Calculated properties

Compound, Space group, System, Theory, Result
Ir2RhTh2Ba, Cmcm, (010) surface plane, DFT (PBE), work function 1.87 eV
Sb2S3, P-3m1, (0001) surface, DFT (PBE), surface energy 0.01 J/m²
Ca–S in GaN, -, -, VASP (PBE+U), level above the valence edge 0.5630 eV; barrier to hole capture 0.0162 eV; log10 of the hole capture coefficient -6.67 cm³/s; luminescence energy 2.31 eV
zinc in Al5Ga31N36, -, -, VASP (HSE06 on PBE+U geometries), barrier to hole capture 0.103 eV; luminescence energy 2.64 eV
Pt7Si3, Im-3m, -, r2SCAN meta-GGA, formation energy -0.42 eV per atom
Ru5V2TiGe2, R-3m, -, r2SCAN meta-GGA, volume 13.5 Å³ per atom
ThTeO4, Pbcn, -, r2SCAN+D4, formation energy -2.66 eV per atom
1×10¹³ cm⁻³ Zn-doped GaP with +0.6% lattice strain, -, -, "effective-mass theory with HSE06 parameters and dopant level, in ionisation statistics", freeze-out temperature 56.5 K
NaZr2Pt3, Cmcm, no spin, r2SCAN+rVV10, volume 19.5 Å³ per atom
"Cu: the Cu(111) surface with 2 Si and 2 H added, structure 7c9593", -, -, our DFT code (PBEsol), energy from the start -0.26 eV
SbO5As, Pnma, -, r2SCAN+rVV10, magnetic moment 0.00 μB per atom
PtLiNaSb, F-43m, -, r2SCAN+rVV10, formation energy -0.51 eV per atom
AlLaSi, I41md, (112) surface plane, r2SCAN meta-GGA, surface energy 1.04 J/m²
Sc3CO2, I4/mmm, (110) surface plane, r2SCAN meta-GGA, work function 2.18 eV
RhMgP, Pnma, face: (1 1 2), "r2SCAN, with faces that PET-OMat relaxed and DFT didn't", "formation energy of a 5 nm particle, from slabs that a learned potential alone relaxed -0.700 eV per atom"
BeNi5, P2/m, -, r2SCAN meta-GGA, computed band gap 0.00 eV